DFT results

Calculations on orthorhombic Pt-Ag-Ti-Cu compound Pt₄AgTiCu₄ [Pmmm, orthorhombic] (-1.5% (100) biaxial strain) with r2SCAN (remark: without LO-TO splitting) yield a highest-frequency Γ mode without LO–TO splitting of 265 cm⁻¹.

Calculations on tetragonal magnesium mercury telluride (MgHg₃Te₄) [I-42m, tetragonal] with PBEsol yield a c44 of 18.81 GPa, a Poisson's ratio from the Hill-averaged bulk and shear moduli of 0.352, a longitudinal wave velocity of the polycrystalline aggregate of 2.894 km s⁻¹, a transverse elastic wave velocity in the polycrystal of 1.381 km s⁻¹ and a Debye temperature ΘD from the average sound velocity of 142.4 K.

Calculations on orthorhombic InAl₄P₃As₂ [Imm2, orthorhombic] (-3.6% (001) biaxial strain) with PBEsol yield an atomic volume of 21.5 Å³/atom.

Calculations on trigonal cesium lithium indium fluoride (Cs₂LiInF₆) [P-3m1, trigonal] with HSE06+BSE yield an Eb^exc of the direct-exciton ground state of 2.490 eV, a spectral position of the lowest-energy bright exciton of 5.685 eV and a refractive index at 589 nm including excitonic effects of 1.546.

Calculations on monoclinic molybdenum titanium telluride (Mo₂TiTe₆) [C2/m, monoclinic] with HSE06 (remark: doubtful: it includes the strain energy of another functional's geometry) yield an E_form of -0.42 eV atom⁻¹.

With HSE06, we obtain for tetragonal W-Rh-Cu compound W₂RhCu [I4/mmm, tetragonal] an E_form of 0.24 eV atom⁻¹.

With MACE-MPA-0 (machine-learned potential), we obtain for trigonal KNaAsH [P3m1, trigonal] a c44 of 5.15 GPa, a Poisson's ratio from the Hill-averaged bulk and shear moduli of 0.323, a longitudinal wave velocity of the polycrystalline aggregate of 3.610 km s⁻¹, a transverse elastic wave velocity in the polycrystal of 1.845 km s⁻¹ and a Debye temperature ΘD from the average sound velocity of 210.0 K.

Calculations on trigonal Cd₃Zn₃S₅Te [P3m1, trigonal] with PBEsol yield a Hill shear modulus of 19.12 GPa, an E_Hill of 51.97 GPa, a c11 of 87.15 GPa, a c12 of 47.52 GPa, a c13 of 42.21 GPa and a c33 of 118.2 GPa.

With PET-OMAD-S (machine-learned potential), we obtain for Mg3ZrTi2N6 [C2/m] a Hill shear modulus of 139.8 GPa, an E_Hill of 338.7 GPa, a highest Γ-point phonon frequency of the simulation cell of 684.4 cm⁻¹, an energy of mixing ΔE_mix (reference states: MgTiN₂ and MgZrN₂, both in space group R-3m) of 22.87 meV atom⁻¹, a Poisson's ratio from the Hill-averaged bulk and shear moduli of 0.211 and a longitudinal wave velocity of the polycrystalline aggregate of 9.069 km s⁻¹.

Calculations on trigonal AlB₅N₆ [P3m1, trigonal] (at p = 10 GPa) with r2SCAN yield a relative change in volume ΔV/V0 of -2.770 %.

Calculations on Sn2Si7C [R3m] (+1.5% biaxial strain in the (0001) plane, other dimensions held) with GFN1-xTB (tight binding) yield an E(ε) − E(0) of 5.604 meV atom⁻¹ and an avg. in-plane stress (+ = tension) of 2.788 GPa.

With LDA, we obtain for ZnAl2SiN4 [Pm] an E_form of -1.32 eV atom⁻¹.

Calculations on orthorhombic In₂Al₂P₃As [Amm2, orthorhombic] with HISS yield a computed minimum direct band gap of 2.591 eV.

Calculations on trigonal GeSn₁₀C [P3m1, trigonal] with GFN1-xTB (tight binding) (remark: without LO-TO splitting) yield a highest-frequency Γ mode without LO–TO splitting of 570 cm⁻¹.

With PBEsol, we obtain for tetragonal Cs₂TeCl₄IBr [I4mm, tetragonal] a me* of 0.46 m₀.

With HSE06, we obtain for orthorhombic cobalt boride (CoB) [Pnma, orthorhombic] (ε_biax = +3% in the (010) plane, all other strains zero) (remark: without LO-TO splitting) a highest-frequency Γ mode without LO–TO splitting of 713 cm⁻¹.

With SG4, we obtain for monoclinic cadmium mercury zinc selenide (Cd₂Hg₂ZnSe₅) [Cm, monoclinic] (+1.5% (001) biaxial strain) (remark: without LO-TO splitting) a highest-frequency Γ mode without LO–TO splitting of 205 cm⁻¹.

Calculations on trigonal Pt-Fe compound Pt₂Fe₇ [P-31m, trigonal] with PBEsol yield a near-Fermi-level density of states (DOS, window half-width ≈ 0.2 eV) of 0.997 states/eV per atom, a spin polarization near EF of -60.71 % and a maximum local spin moment of 2.746 μ_B.

With PBEsol, we obtain for FePS [P21/c] a computed band gap of 0.64 eV. Experiment gives it a band gap of 0.25 eV (arsenopyrite type, ceramic, thermal gap, from resistivity above 500 K, resistivity vs temperature).

With PBEsol, we obtain for trigonal cesium tin hydride (Cs₂SnH₆) [P-3m1, trigonal] a me* of 0.37 m₀.

With HSE06, we obtain for hexagonal Sc-Pt-Ga compound ScPtGa [P6₃/mmc, hexagonal] an E_form of -1.22 eV atom⁻¹.

With PET-MAD-S 1.6 (machine-learned potential), we obtain for Mg3NSb [Pm-3m] an atomic volume of 16.3 Å³/atom.

Calculations on orthorhombic hafnium tungsten nitride (HfW₂N) [Cmmm, orthorhombic] with r2SCAN yield a crystal density of 15.94 g cm⁻³, an average nearest-neighbor distance ⟨dNN⟩ of 2.150 Å, a lattice parameter a of 4.600 Å, a b lattice parameter of 8.209 Å, a c-axis length of 3.092 Å and an average nearest-neighbor distance at the 2-coordinate W site of 2.099 Å.

Calculations on monoclinic rubidium potassium thallium chloride (RbK₂TlCl₄) [P2/m, monoclinic] with PBEsol yield a me* of 0.65 m₀.